Q: What does r²SCAN give for La3FeN4 (Pmmm)?
A: The highest magnetic moment on any atom is 2.33 Bohr magnetons, the spontaneous magnetization is 0.00 T, the magnitude of the spin polarization at the Fermi level is 0.0 % and the energy gain of the FM state over the most stable alternative spin configuration is -161 meV per magnetic atom.

Q: What does r²SCAN give for tetragonal Li₂CoAs (P4/nmm, no. 129)?
A: The highest magnetic moment on any atom is 1.35 Bohr magnetons, the spontaneous magnetization is 0.00 T, the magnitude of the spin polarization at the Fermi level is 0.0 % and the energy gain of the FM state over the most stable alternative spin configuration is -4.6 meV per magnetic atom.

Task: estimate the r²SCAN+U result for rhombohedral Li₄Cr₃MoO₈ (R-3m, no. 166).
Answer: highest magnetic moment on any atom 2.44 Bohr magnetons, spontaneous magnetization 0.48 T and energy gain of the FM state over the most stable alternative spin configuration -87 meV per magnetic atom

Task: estimate the r²SCAN result for tetragonal Re₂Al₃Si (P4mm, no. 99).
Answer: highest magnetic moment on any atom 0.31 Bohr magnetons, spontaneous magnetization 0.09 T, magnitude of the spin polarization at the Fermi level 62 % and energy gain of the FM state over the most stable alternative spin configuration 8.3 meV per magnetic atom

Task: estimate the r²SCAN+U+rVV10 result for trigonal manganese(II) bromide (MnBr₂) (P-3m1, no. 164).
Answer: highest magnetic moment on any atom 4.57 Bohr magnetons, spontaneous magnetization 0.00 T and energy gain of the FM state over the most stable alternative spin configuration -1 meV per magnetic atom
In the lab, it shows an ordered moment of 5 μB (CdI2 type, for Mn).

Q: What does r²SCAN give for Yb2P (R-3m) (remark: the magnetic order is undecided)?
A: The highest magnetic moment on any atom is 0.31 Bohr magnetons, the spontaneous magnetization is 0.13 T, the magnitude of the spin polarization at the Fermi level is 95 % and the energy gain of the FM state over the most stable alternative spin configuration is 6 meV per magnetic atom.

Task: estimate the r²SCAN+U result for ZnFe7O8 (P-1).
Answer: highest magnetic moment on any atom 3.42 Bohr magnetons, spontaneous magnetization 0.29 T and energy gain of the FM state over the most stable alternative spin configuration -19 meV per magnetic atom

Q: What does r²SCAN give for tetragonal CaLaTc₄Si₄ (P4/nmm, no. 129) (remark: the magnetic order is undecided)?
A: The highest magnetic moment on any atom is 0.75 Bohr magnetons, the spontaneous magnetization is 0.04 T, the magnitude of the spin polarization at the Fermi level is 5 % and the energy gain of the FM state over the most stable alternative spin configuration is 0.0 meV per magnetic atom.

Task: estimate the r²SCAN+rVV10 result for orthorhombic CuVO₂F₂ (Cmcm, no. 63).
Answer: highest magnetic moment on any atom 0.37 Bohr magnetons, spontaneous magnetization 0.00 T and energy gain of the FM state over the most stable alternative spin configuration -16 meV per magnetic atom

Q: What does r²SCAN give for hexagonal Zr₃Ti₃MoSb₂ (P-62m, no. 189) (remark: the magnetic order is undecided)?
A: The highest magnetic moment on any atom is 0.39 Bohr magnetons, the spontaneous magnetization is 0.00 T, the magnitude of the spin polarization at the Fermi level is 0.0 % and the energy gain of the FM state over the most stable alternative spin configuration is -1.4 meV per magnetic atom.

Task: estimate the r²SCAN+rVV10 result for 2H-NbS2 (P63/mmc).
Answer: highest magnetic moment on any atom 0.42 Bohr magnetons, spontaneous magnetization 0.00 T and energy gain of the FM state over the most stable alternative spin configuration -6 meV per magnetic atom

Q: What does r²SCAN+rVV10 give for tetragonal Zr₂NbIn (P4/mmm, no. 123) (remark: the magnetic order is undecided)?
A: The highest magnetic moment on any atom is 0.42 Bohr magnetons, the spontaneous magnetization is 0.11 T, the magnitude of the spin polarization at the Fermi level is 14 % and the energy gain of the FM state over the most stable alternative spin configuration is 1 meV per magnetic atom.

Q: What does r²SCAN give for orthorhombic Y₃NiC₄ (Immm, no. 71)?
A: The highest magnetic moment on any atom is 0.56 Bohr magnetons, the spontaneous magnetization is 0.07 T, the magnitude of the spin polarization at the Fermi level is 18 % and the energy gain of the FM state over the most stable alternative spin configuration is 2 meV per magnetic atom.

Q: What does r²SCAN give for tetragonal LiTiO₂ (I4₁/amd, no. 141)?
A: The highest magnetic moment on any atom is 0.29 Bohr magnetons, the spontaneous magnetization is 0.00 T, the magnitude of the spin polarization at the Fermi level is 0.0 % and the energy gain of the FM state over the most stable alternative spin configuration is -5 meV per magnetic atom.

Q: What does r²SCAN give for tetragonal ScZr₂Ga₂ (P4/mbm, no. 127)?
A: The highest magnetic moment on any atom is 0.24 Bohr magnetons, the spontaneous magnetization is 0.12 T, the magnitude of the spin polarization at the Fermi level is 48 % and the energy gain of the FM state over the most stable alternative spin configuration is 6 meV per magnetic atom.

Q: What does r²SCAN give for RbFeCoH6 (P3m1) (remark: the magnetic order is undecided)?
A: The highest magnetic moment on any atom is 2.93 Bohr magnetons, the spontaneous magnetization is 0.00 T and the energy gain of the FM state over the most stable alternative spin configuration is -1 meV per magnetic atom.

Q: What does r²SCAN give for rhombohedral SrScN₂ (R-3m, no. 166)?
A: The highest magnetic moment on any atom is 0.44 Bohr magnetons, the spontaneous magnetization is 0.19 T, the magnitude of the spin polarization at the Fermi level is 76 % and the energy gain of the FM state over the most stable alternative spin configuration is 6 meV per magnetic atom.

Task: estimate the r²SCAN result for tetragonal Ti₄PdSb (I422, no. 97).
Answer: highest magnetic moment on any atom 0.68 Bohr magnetons, spontaneous magnetization 0.00 T, magnitude of the spin polarization at the Fermi level 0.0 % and energy gain of the FM state over the most stable alternative spin configuration -30.2 meV per magnetic atom

Task: estimate the r²SCAN+rVV10 result for tetragonal KTi₂As₂H (P4/mmm, no. 123) (remark: the magnetic order is undecided).
Answer: highest magnetic moment on any atom 0.24 Bohr magnetons, spontaneous magnetization 0.08 T, magnitude of the spin polarization at the Fermi level 53 % and energy gain of the FM state over the most stable alternative spin configuration 0.6 meV per magnetic atom

Task: estimate the r²SCAN+U result for monoclinic cobalt pyrovanadate (Co₂V₂O₇) (P2₁/c, no. 14).
Answer: highest magnetic moment on any atom 2.59 Bohr magnetons, spontaneous magnetization 0.00 T and energy gain of the FM state over the most stable alternative spin configuration -3 meV per magnetic atom

Task: estimate the r²SCAN result for TaVFe2Sb2 (P-4m2).
Answer: highest magnetic moment on any atom 1.55 Bohr magnetons and spontaneous magnetization 0.00 T

Task: estimate the r²SCAN+rVV10 result for trigonal Li₂MnZr₂I₁₂ (P312, no. 149).
Answer: highest magnetic moment on any atom 4.53 Bohr magnetons, spontaneous magnetization 0.00 T and energy gain of the FM state over the most stable alternative spin configuration -2 meV per magnetic atom

Q: What does r²SCAN+rVV10 give for BiMnO3 (R3c)?
A: The highest magnetic moment on any atom is 3.40 Bohr magnetons, the spontaneous magnetization is 0.77 T, the magnitude of the spin polarization at the Fermi level is 100 % and the energy gain of the FM state over the most stable alternative spin configuration is 95 meV per magnetic atom.
Experimentally, BiMnO3 (monoclinic perovskite, C2) has an ordered moment of 3.2 μB (for Mn, 20 K, neutron powder diffraction). Experimentally, BiMnO3 (perovskite) has a saturation moment per atom of 0.72 μB.

Q: What does r²SCAN+rVV10 give for orthorhombic TiTaO₄ (Cmmm, no. 65)?
A: The highest magnetic moment on any atom is 0.46 Bohr magnetons, the spontaneous magnetization is 0.15 T, the magnitude of the spin polarization at the Fermi level is 74 % and the energy gain of the FM state over the most stable alternative spin configuration is 22 meV per magnetic atom.